| Formula | Case | Functional | Remark | Result |
|---|---|---|---|---|
| reduced-density amorphous InGaZnO4 (ρ = 4.75 g cm⁻³) | In atom (bonded to 5 O; 2.87 Å from the defect) at interstitial H (charge +1; as a hydroxyl; nearest metals Zn at 2.4 Å, Zn at 2.4 Å, Ga at 2.7 Å, In at 2.9 Å and Zn at 3.4 Å) | r2SCAN meta-GGA | such values missed their lab check, which had only other elements; a learned potential made the glass; the sign means little, as η is near 1 | C_Q(¹¹⁵In) 169 MHz; quadrupolar asymmetry parameter ηQ 0.99 |
| amorphous indium gallium zinc oxide with an atomic ratio of In:Ga:Zn = 2:2:1 | In atom (bonded to 5 O at 1.97 to 2.65 Å), no defects, quench #7 | LAK on r²SCAN geometries | such values missed their lab check, which had only other elements; a learned potential made the glass | C_Q(¹¹⁵In) -352 MHz |
| amorphous In-Ga-Zn oxide (In:Ga:Zn = 3:1:2) | In atom (bonded to 6 O; to 5 O without the defect; 3.88 Å from the defect) at interstitial H (charge -1; as H on metal; nearest metals In at 1.8 Å, In at 2.0 Å, In at 2.8 Å, In at 3.0 Å and In at 3.4 Å) | LAK on r²SCAN geometries | such values missed their lab check, which had only other elements; a learned potential made the glass; usually not the lowest form at this charge; includes a lasting rearrangement of the glass | C_Q(¹¹⁵In) 399 MHz |
| a-In2O3 | In atom (bonded to 6 O; 3.34 Å from the defect) at interstitial H (charge -1; as a hydroxyl; nearest metals In at 2.6 Å, In at 2.7 Å, In at 2.8 Å, In at 2.9 Å and In at 2.9 Å) | LAK on r²SCAN geometries | such values missed their lab check, which had only other elements; a learned potential made the glass; it may ionize in a larger cell; metals trap two of the electrons, and in HSE06 such forms are almost never as stable as charge +1; includes a lasting rearrangement of the glass | C_Q(¹¹⁵In) -137 MHz |
| amorphous indium gallium zinc oxide with an atomic ratio of In:Ga:Zn = 2:1:2 | In atom (bonded to 5 O; to 6 O without the defect; 2.59 Å from the defect) at an O vacancy holding one H (charge +1; as H on metal; the missing O was bonded to 2 In, 1 Ga and 1 Zn; nearest metals Zn at 1.9 Å, In at 2.2 Å, Ga at 2.4 Å, In at 2.6 Å and Zn at 3.1 Å) | HSE06 on r²SCAN geometries | such values missed their lab check, which had only other elements; a learned potential made the glass | C_Q(¹¹⁵In) 207 MHz |
| amorphous In-Ga-Zn oxide (In:Ga:Zn = 5:1:6) | In atom (bonded to 6 O at 2.08 to 2.46 Å), defect-free, quenched sample 4 | r²SCAN with semicore states | such values missed their lab check, which had only other elements; a learned potential made the glass | C_Q(¹¹⁵In) -167 MHz |
| amorphous indium gallium zinc oxide with an atomic ratio of In:Ga:Zn = 10:1:1 | In atom (bonded to 5 O; 3.18 Å from the defect) at interstitial H (charge +1; as a hydroxyl; nearest metals In at 2.6 Å, In at 2.6 Å, In at 3.0 Å, In at 3.1 Å and In at 3.2 Å) | LAK on r²SCAN geometries | such values missed their lab check, which had only other elements; a learned potential made the glass; includes a lasting rearrangement of the glass | C_Q(¹¹⁵In) -73 MHz |
| amorphous indium gallium zinc oxide with an atomic ratio of In:Ga:Zn = 3:1:1 | In atom (bonded to 5 O; 3.90 Å from the defect) at interstitial H (charge -1; as H on metal; nearest metals In at 1.8 Å, Ga at 1.9 Å, In at 2.8 Å, In at 3.0 Å and In at 3.2 Å) | LAK on r²SCAN geometries | such values missed their lab check, which had only other elements; a learned potential made the glass; usually not the lowest form at this charge; the sign means little, as η is near 1 | C_Q(¹¹⁵In) -190 MHz |
| amorphous indium gallium zinc oxide with an atomic ratio of In:Ga:Zn = 4:1:1 | In atom (bonded to 5 O at 2.08 to 2.24 Å), no defects, quench #1 | LAK on r²SCAN geometries | such values missed their lab check, which had only other elements; a learned potential made the glass | C_Q(¹¹⁵In) 279 MHz |
| amorphous indium gallium zinc oxide with an atomic ratio of In:Ga:Zn = 4:2:3 | In atom (neighbours O at 2.05, 2.16, 2.16, 2.21 and 2.38 Å; nearest metal Zn at 3.19 Å; 2.38 Å from the defect) at an O vacancy (charge +2; the missing O was bonded to 3 In and 1 Ga; nearest metals In at 2.0 Å, In at 2.4 Å, In at 2.7 Å, Ga at 2.9 Å and In at 3.2 Å) | HSE06 on r²SCAN geometries | such values missed their lab check, which had only other elements; a learned potential made the glass; the sign means little, as η is near 1 | C_Q(¹¹⁵In) -295 MHz; quadrupolar asymmetry parameter ηQ 0.91 |
| amorphous indium gallium zinc oxide with an atomic ratio of In:Ga:Zn = 2:1:1 | In atom (bonded to 5 O; to 6 O without the defect; 2.42 Å from the defect) at an O vacancy (charge +2; the missing O was bonded to 3 In and 1 Zn; nearest metals In at 2.2 Å, In at 2.2 Å, In at 2.4 Å, Zn at 2.9 Å and In at 3.6 Å) | r2SCAN meta-GGA | such values missed their lab check, which had only other elements; a learned potential made the glass; includes a lasting rearrangement of the glass | C_Q(¹¹⁵In) 323 MHz; quadrupolar asymmetry parameter ηQ 0.49 |
| amorphous indium gallium zinc oxide with an atomic ratio of In:Ga:Zn = 1:3:2 | In atom (bonded to 6 O; 3.81 Å from the defect) at an O vacancy holding one H (charge -1; as H on metal; the missing O was bonded to 1 In and 3 Ga; nearest metals Ga at 1.8 Å, Ga at 2.2 Å, In at 2.2 Å, Ga at 2.4 Å and Ga at 3.0 Å) | HSE06 on r²SCAN geometries | such values missed their lab check, which had only other elements; a learned potential made the glass; metals trap two of the electrons, and in HSE06 such forms are almost never as stable as charge +1; includes a lasting rearrangement of the glass; the sign means little, as η is near 1 | C_Q(¹¹⁵In) -183 MHz |
| amorphous indium gallium zinc oxide with an atomic ratio of In:Ga:Zn = 5:1:3 | In atom (with a share of the trapped electrons; neighbours O at 2.06, 2.17, 2.30 and 2.39 Å; nearest metal In at 2.92 Å; 1.68 Å from the defect) at an O vacancy (charge 0; the missing O was bonded to 3 In and 1 Zn; nearest metals In at 1.7 Å, In at 1.8 Å, In at 2.7 Å, Zn at 2.7 Å and In at 3.6 Å) | LAK on r²SCAN geometries | such values missed their lab check, which had only other elements; a learned potential made the glass; the sign means little, as η is near 1 | C_Q(¹¹⁵In) 250 MHz; quadrupolar asymmetry parameter ηQ 0.87 |
| amorphous ternary oxide containing indium and gallium in a mole ratio of 1 to 1 | In atom (bonded to 5 O at 2.08 to 2.19 Å), no defects, quench #1 | HSE06 on r²SCAN geometries | such values missed their lab check, which had only other elements; a learned potential made the glass | C_Q(¹¹⁵In) 245 MHz |
| amorphous ternary oxide containing indium and zinc in a mole ratio of 1 to 2 | In atom (bonded to 6 O; 2.64 Å from the defect) at interstitial H (charge +1; as a hydroxyl; nearest metals Zn at 2.5 Å, Zn at 2.6 Å, In at 2.6 Å, In at 2.6 Å and Zn at 2.8 Å) | HSE06 on r²SCAN geometries | such values missed their lab check, which had only other elements; a learned potential made the glass | C_Q(¹¹⁵In) -90 MHz |